According to DFT (PBE), double perovskite CrMoO6Sr2 (Fm-3m, No. 225) has a magnetic moment of 0.20 μB per atom.

At the DFT (r2SCAN) level, molybdenum(VI) oxide-II (P21/m, No. 11) shows a magnetic moment of 0.00 μB per atom.

At the DFT (r2SCAN) level, NaPrPtSn (F-43m) (remark: 4f moments left out) shows a magnetic moment of 0.00 μB per atom.

According to PBE+U, Bi2CoFeO6 (I4mm) has a magnetic moment of 0.00 μB per atom.

According to DFT (r2SCAN), orthorhombic ScSi3Y (Cmcm, No. 63) has a magnetic moment of 0.00 μB per atom.

According to r²SCAN+U, K4Ba3V4O15 (R-3m) has a magnetic moment of 0.00 μB per atom.

According to DFT (PBE), Mg2(OH)3Br (P21/m) has a magnetic moment of 0.00 μB per atom.

At the r²SCAN+rVV10 level, trigonal STaTl8 (P-3m1, No. 164) shows a magnetic moment of 0.00 μB per atom.

At the DFT (r2SCAN) level, Na2Li3B5O10 (P21/c) shows a magnetic moment of 0.00 μB per atom.

According to DFT (r2SCAN), Ca2SiTeO6 (Cmc21) has a magnetic moment of 0.00 μB per atom.

At the DFT (r2SCAN) level, cubic Pd6SrY (Fm-3m, No. 225) shows a magnetic moment of 0.00 μB per atom.

At the r²SCAN+U level, tetragonal F7FeTi (I4122, No. 98) shows a magnetic moment of 0.00 μB per atom.

According to DFT (PBE), hexagonal Al3Er3Pd2Zn (P-62m, No. 189) (remark: 4f moments left out) has a magnetic moment of 0.00 μB per atom.

According to r²SCAN+U, monoclinic FeHO4V (Cc, No. 9) has a magnetic moment of 0.00 μB per atom.

At the DFT (PBE) level, monoclinic Cl6Cs3Lu (P21/c, No. 14) shows a magnetic moment of 0.00 μB per atom.

At the DFT (r2SCAN) level, TlIrF6 (R-3m) shows a magnetic moment of 0.00 μB per atom.